binary-encounter-Bethe (BEB) theory on Hartree-Fock orbitals with an ωB97M-V threshold predicts that gaseous MoCl4(OH) (name: tetrachloro(hydroxo)molybdenum) (remark: not checked against measurements; its ionization threshold is unsure; Hartree-Fock's electronic state may differ from DFT's) has a total EI cross section (10 eV) of 0.0701 Å², a total EI cross section (12 eV) of 0.383 Å², a total EI cross section (15 eV) of 1.85 Å², a total EI cross section (20 eV) of 5.89 Å², a total EI cross section (30 eV) of 11.5 Å² and a total EI cross section (50 eV) of 16.3 Å². binary-encounter-Bethe (BEB) theory on Hartree-Fock orbitals with an ωB97M-V threshold predicts that gaseous WO2(NH2) (name: amidodioxotungsten) (remark: not checked against measurements; Hartree-Fock's electronic state may differ from DFT's) has a total EI cross section (10 eV) of 0.0473 Å², a total EI cross section (12 eV) of 0.192 Å², a total EI cross section (15 eV) of 0.801 Å², a total EI cross section (20 eV) of 2.57 Å², a total EI cross section (30 eV) of 5.38 Å² and a total EI cross section (50 eV) of 7.95 Å². binary-encounter-Bethe (BEB) theory on Hartree-Fock orbitals with an ωB97M-V threshold predicts that gaseous HfCp2(OH)2 (name: bis(cyclopentadienyl)dihydroxohafnium) (remark: not checked against measurements; Hartree-Fock's electronic state may differ from DFT's) has a total EI cross section (10 eV) of 0.606 Å², a total EI cross section (12 eV) of 1.96 Å², a total EI cross section (15 eV) of 4.32 Å², a total EI cross section (20 eV) of 9.94 Å², a total EI cross section (30 eV) of 18.7 Å² and a total EI cross section (50 eV) of 26.3 Å². binary-encounter-Bethe (BEB) theory on Hartree-Fock orbitals with an ωB97M-V threshold gives gaseous SnMe3(iPr) (name: isopropyltrimethyltin) (remark: not checked against measurements) a total EI cross section (10 eV) of 0.240 Å², a total EI cross section (12 eV) of 1.01 Å², a total EI cross section (15 eV) of 2.73 Å², a total EI cross section (20 eV) of 7.74 Å², a total EI cross section (30 eV) of 14.7 Å² and a total EI cross section (50 eV) of 20.2 Å². binary-encounter-Bethe (BEB) theory on Hartree-Fock orbitals with an ωB97M-V threshold predicts that gaseous Si3H8 (name: trisilane) (remark: not checked against measurements) has a total EI cross section (10 eV) of 0.00447 Å², a total EI cross section (12 eV) of 0.469 Å², a total EI cross section (15 eV) of 2.23 Å², a total EI cross section (20 eV) of 5.63 Å², a total EI cross section (30 eV) of 10.1 Å² and a total EI cross section (50 eV) of 12.8 Å². binary-encounter-Bethe (BEB) theory on Hartree-Fock orbitals with an ωB97M-V threshold predicts that gaseous ZnMe(OSiMe3) (name: methyl(trimethylsiloxo)zinc) (remark: not checked against measurements) has a total EI cross section (10 eV) of 0.108 Å², a total EI cross section (12 eV) of 0.724 Å², a total EI cross section (15 eV) of 2.20 Å², a total EI cross section (20 eV) of 6.54 Å², a total EI cross section (30 eV) of 12.6 Å² and a total EI cross section (50 eV) of 17.8 Å². binary-encounter-Bethe (BEB) theory on Hartree-Fock orbitals with an ωB97M-V threshold predicts that gaseous YHEt2 (name: diethylhydridoyttrium) (remark: not checked against measurements; Hartree-Fock's electronic state may differ from DFT's) has a total EI cross section (10 eV) of 0.879 Å², a total EI cross section (12 eV) of 2.16 Å², a total EI cross section (15 eV) of 4.13 Å², a total EI cross section (20 eV) of 7.85 Å², a total EI cross section (30 eV) of 12.8 Å² and a total EI cross section (50 eV) of 16.5 Å². binary-encounter-Bethe (BEB) theory on Hartree-Fock orbitals with an ωB97M-V threshold gives gaseous Sn(OMe)2 (name: dimethoxotin) (remark: not checked against measurements) a total EI cross section (10 eV) of 0.101 Å², a total EI cross section (12 eV) of 0.546 Å², a total EI cross section (15 eV) of 1.77 Å², a total EI cross section (20 eV) of 4.30 Å², a total EI cross section (30 eV) of 8.20 Å² and a total EI cross section (50 eV) of 11.5 Å². binary-encounter-Bethe (BEB) theory on Hartree-Fock orbitals with an ωB97M-V threshold gives gaseous Ph (name: phenyl radical) (remark: not checked against measurements) a total EI cross section (10 eV) of 0.183 Å², a total EI cross section (12 eV) of 0.867 Å², a total EI cross section (15 eV) of 2.01 Å², a total EI cross section (20 eV) of 4.42 Å², a total EI cross section (30 eV) of 8.20 Å² and a total EI cross section (50 eV) of 11.5 Å². binary-encounter-Bethe (BEB) theory on Hartree-Fock orbitals with an ωB97M-V threshold gives gaseous Sn(SH)4 (name: tetrakis(sulfanyl)tin) (remark: not checked against measurements) a total EI cross section (10 eV) of 0.0402 Å², a total EI cross section (12 eV) of 1.06 Å², a total EI cross section (15 eV) of 3.82 Å², a total EI cross section (20 eV) of 8.70 Å², a total EI cross section (30 eV) of 14.6 Å² and a total EI cross section (50 eV) of 18.5 Å². binary-encounter-Bethe (BEB) theory on Hartree-Fock orbitals with an ωB97M-V threshold predicts that gaseous Cu(NH2)2 (name: diamidocopper) (remark: not checked against measurements; its ionization threshold is unsure; Hartree-Fock's electronic state may differ from DFT's) has a total EI cross section (10 eV) of 0.343 Å², a total EI cross section (12 eV) of 0.859 Å², a total EI cross section (15 eV) of 1.72 Å², a total EI cross section (20 eV) of 3.28 Å², a total EI cross section (30 eV) of 5.60 Å² and a total EI cross section (50 eV) of 7.71 Å². binary-encounter-Bethe (BEB) theory on Hartree-Fock orbitals with an ωB97M-V threshold predicts that gaseous GeMe2I2 (name: diiododimethylgermane) (remark: not checked against measurements) has a total EI cross section (10 eV) of 0.225 Å², a total EI cross section (12 eV) of 1.81 Å², a total EI cross section (15 eV) of 4.92 Å², a total EI cross section (20 eV) of 9.62 Å², a total EI cross section (30 eV) of 15.4 Å² and a total EI cross section (50 eV) of 19.1 Å². binary-encounter-Bethe (BEB) theory on Hartree-Fock orbitals with an ωB97M-V threshold gives gaseous SiMe(OEt)3 (name: triethoxy(methyl)silane) (remark: not checked against measurements) a total EI cross section (10 eV) of 0.00580 Å², a total EI cross section (12 eV) of 0.220 Å², a total EI cross section (15 eV) of 1.68 Å², a total EI cross section (20 eV) of 6.76 Å², a total EI cross section (30 eV) of 15.2 Å² and a total EI cross section (50 eV) of 22.9 Å². binary-encounter-Bethe (BEB) theory on Hartree-Fock orbitals with an ωB97M-V threshold gives gaseous B(SH)3 (name: tris(sulfanyl)borane) (remark: not checked against measurements) a total EI cross section (10 eV) of 0.0657 Å², a total EI cross section (12 eV) of 0.817 Å², a total EI cross section (15 eV) of 2.65 Å², a total EI cross section (20 eV) of 5.90 Å², a total EI cross section (30 eV) of 10.0 Å² and a total EI cross section (50 eV) of 13.0 Å². binary-encounter-Bethe (BEB) theory on Hartree-Fock orbitals with an ωB97M-V threshold predicts that gaseous AsH(CF3) (name: hydrido(trifluoromethyl)arsenic) (remark: not checked against measurements) has a total EI cross section (10 eV) of 0.0216 Å², a total EI cross section (12 eV) of 0.247 Å², a total EI cross section (15 eV) of 0.879 Å², a total EI cross section (20 eV) of 2.00 Å², a total EI cross section (30 eV) of 4.34 Å² and a total EI cross section (50 eV) of 6.71 Å². binary-encounter-Bethe (BEB) theory on Hartree-Fock orbitals with an ωB97M-V threshold predicts that gaseous GaH2(NEtMe) (name: (ethylmethylamido)dihydridogallium) (remark: not checked against measurements) has a total EI cross section (10 eV) of 0.322 Å², a total EI cross section (12 eV) of 0.726 Å², a total EI cross section (15 eV) of 1.99 Å², a total EI cross section (20 eV) of 5.04 Å², a total EI cross section (30 eV) of 9.52 Å² and a total EI cross section (50 eV) of 13.3 Å². binary-encounter-Bethe (BEB) theory on Hartree-Fock orbitals with an ωB97M-V threshold gives gaseous ScEtCl2 (name: dichloro(ethyl)scandium) (remark: not checked against measurements; Hartree-Fock's electronic state may differ from DFT's) a total EI cross section (10 eV) of 0.0850 Å², a total EI cross section (12 eV) of 0.380 Å², a total EI cross section (15 eV) of 2.10 Å², a total EI cross section (20 eV) of 5.70 Å², a total EI cross section (30 eV) of 10.5 Å² and a total EI cross section (50 eV) of 14.2 Å². binary-encounter-Bethe (BEB) theory on Hartree-Fock orbitals with an ωB97M-V threshold gives gaseous In(SiMe3)Cl2 (name: dichloro(trimethylsilyl)indium) (remark: not checked against measurements) a total EI cross section (10 eV) of 0.0879 Å², a total EI cross section (12 eV) of 0.503 Å², a total EI cross section (15 eV) of 2.76 Å², a total EI cross section (20 eV) of 7.81 Å², a total EI cross section (30 eV) of 14.6 Å² and a total EI cross section (50 eV) of 20.3 Å². binary-encounter-Bethe (BEB) theory on Hartree-Fock orbitals with an ωB97M-V threshold predicts that gaseous SiFClI2 (name: chlorofluorodiiodosilane) (remark: not checked against measurements) has a total EI cross section (10 eV) of 0.0248 Å², a total EI cross section (12 eV) of 0.864 Å², a total EI cross section (15 eV) of 3.22 Å², a total EI cross section (20 eV) of 7.07 Å², a total EI cross section (30 eV) of 11.9 Å² and a total EI cross section (50 eV) of 15.3 Å². binary-encounter-Bethe (BEB) theory on Hartree-Fock orbitals with an ωB97M-V threshold gives gaseous Rh(O2CH)3 (name: tris(formato)rhodium) (remark: not checked against measurements; its ionization threshold is unsure; Hartree-Fock's electronic state may differ from DFT's) a total EI cross section (10 eV) of 0.00485 Å², a total EI cross section (12 eV) of 0.161 Å², a total EI cross section (15 eV) of 0.779 Å², a total EI cross section (20 eV) of 3.28 Å², a total EI cross section (30 eV) of 8.54 Å² and a total EI cross section (50 eV) of 14.0 Å². binary-encounter-Bethe (BEB) theory on Hartree-Fock orbitals with an ωB97M-V threshold predicts that gaseous B(CH2Ph)Cl2 (name: (benzyl)dichloroborane) (remark: not checked against measurements) has a total EI cross section (10 eV) of 0.318 Å², a total EI cross section (12 eV) of 1.04 Å², a total EI cross section (15 eV) of 3.01 Å², a total EI cross section (20 eV) of 7.70 Å², a total EI cross section (30 eV) of 14.8 Å² and a total EI cross section (50 eV) of 20.9 Å². binary-encounter-Bethe (BEB) theory on Hartree-Fock orbitals with an ωB97M-V threshold gives gaseous Te(tBu)F (name: (tert-butyl)fluorotellurium) (remark: not checked against measurements) a total EI cross section (10 eV) of 0.573 Å², a total EI cross section (12 eV) of 1.34 Å², a total EI cross section (15 eV) of 2.65 Å², a total EI cross section (20 eV) of 5.87 Å², a total EI cross section (30 eV) of 10.8 Å² and a total EI cross section (50 eV) of 14.9 Å². binary-encounter-Bethe (BEB) theory on Hartree-Fock orbitals with an ωB97M-V threshold gives gaseous Ru(allyl)Cl(CO)3 (name: (allyl)tricarbonylchlororuthenium) (remark: not checked against measurements; Hartree-Fock's electronic state may differ from DFT's) a total EI cross section (10 eV) of 0.117 Å², a total EI cross section (12 eV) of 0.865 Å², a total EI cross section (15 eV) of 2.85 Å², a total EI cross section (20 eV) of 6.67 Å², a total EI cross section (30 eV) of 13.6 Å² and a total EI cross section (50 eV) of 20.0 Å². binary-encounter-Bethe (BEB) theory on Hartree-Fock orbitals with an ωB97M-V threshold gives gaseous OPh (name: phenoxyl radical) (remark: not checked against measurements) a total EI cross section (10 eV) of 0.117 Å², a total EI cross section (12 eV) of 0.498 Å², a total EI cross section (15 eV) of 1.48 Å², a total EI cross section (20 eV) of 3.79 Å², a total EI cross section (30 eV) of 7.80 Å² and a total EI cross section (50 eV) of 11.6 Å². binary-encounter-Bethe (BEB) theory on Hartree-Fock orbitals with an ωB97M-V threshold predicts that gaseous PdI2 (name: palladium diiodide) (remark: not checked against measurements; Hartree-Fock's electronic state may differ from DFT's) has a total EI cross section (10 eV) of 0.355 Å², a total EI cross section (12 eV) of 1.81 Å², a total EI cross section (15 eV) of 4.33 Å², a total EI cross section (20 eV) of 7.98 Å², a total EI cross section (30 eV) of 12.2 Å² and a total EI cross section (50 eV) of 14.9 Å². binary-encounter-Bethe (BEB) theory on Hartree-Fock orbitals with an ωB97M-V threshold predicts that gaseous OsF (name: osmium monofluoride) (remark: not checked against measurements; its ionization threshold is unsure; Hartree-Fock's electronic state may differ from DFT's) has a total EI cross section (10 eV) of 0.151 Å², a total EI cross section (12 eV) of 0.569 Å², a total EI cross section (15 eV) of 1.38 Å², a total EI cross section (20 eV) of 2.68 Å², a total EI cross section (30 eV) of 4.52 Å² and a total EI cross section (50 eV) of 5.93 Å². binary-encounter-Bethe (BEB) theory on Hartree-Fock orbitals with an ωB97M-V threshold gives gaseous Ga(SiMe3)Cl2 (name: dichloro(trimethylsilyl)gallium) (remark: not checked against measurements) a total EI cross section (10 eV) of 0.0588 Å², a total EI cross section (12 eV) of 0.400 Å², a total EI cross section (15 eV) of 2.38 Å², a total EI cross section (20 eV) of 7.27 Å², a total EI cross section (30 eV) of 14.0 Å² and a total EI cross section (50 eV) of 19.4 Å². binary-encounter-Bethe (BEB) theory on Hartree-Fock orbitals with an ωB97M-V threshold gives gaseous RhBr(CO) (name: bromo(carbonyl)rhodium) (remark: not checked against measurements; Hartree-Fock's electronic state may differ from DFT's) a total EI cross section (10 eV) of 0.327 Å², a total EI cross section (12 eV) of 1.27 Å², a total EI cross section (15 eV) of 2.92 Å², a total EI cross section (20 eV) of 5.41 Å², a total EI cross section (30 eV) of 8.82 Å² and a total EI cross section (50 eV) of 11.4 Å². binary-encounter-Bethe (BEB) theory on Hartree-Fock orbitals with an ωB97M-V threshold gives gaseous PCl2 (name: phosphorus dichloride) (remark: not checked against measurements) a total EI cross section (10 eV) of 0.156 Å², a total EI cross section (12 eV) of 0.410 Å², a total EI cross section (15 eV) of 1.40 Å², a total EI cross section (20 eV) of 3.73 Å², a total EI cross section (30 eV) of 6.79 Å² and a total EI cross section (50 eV) of 9.11 Å². binary-encounter-Bethe (BEB) theory on Hartree-Fock orbitals with an ωB97M-V threshold gives gaseous BBr3(NCMe) (name: (acetonitrile)tribromoboron) (remark: not checked against measurements) a total EI cross section (10 eV) of 0.162 Å², a total EI cross section (12 eV) of 1.60 Å², a total EI cross section (15 eV) of 4.61 Å², a total EI cross section (20 eV) of 9.19 Å², a total EI cross section (30 eV) of 15.1 Å² and a total EI cross section (50 eV) of 19.5 Å². binary-encounter-Bethe (BEB) theory on Hartree-Fock orbitals with an ωB97M-V threshold predicts that gaseous AgBr (name: silver monobromide) (remark: not checked against measurements; its ionization threshold is unsure; Hartree-Fock's electronic state may differ from DFT's) has a total EI cross section (10 eV) of 0.292 Å², a total EI cross section (12 eV) of 1.41 Å², a total EI cross section (15 eV) of 2.90 Å², a total EI cross section (20 eV) of 5.17 Å², a total EI cross section (30 eV) of 7.83 Å² and a total EI cross section (50 eV) of 9.64 Å². binary-encounter-Bethe (BEB) theory on Hartree-Fock orbitals with an ωB97M-V threshold predicts that gaseous SiH3(NHMe) (name: (methylamino)silane) (remark: not checked against measurements) has a total EI cross section (10 eV) of 0.126 Å², a total EI cross section (12 eV) of 0.426 Å², a total EI cross section (15 eV) of 1.28 Å², a total EI cross section (20 eV) of 3.38 Å², a total EI cross section (30 eV) of 6.54 Å² and a total EI cross section (50 eV) of 8.97 Å².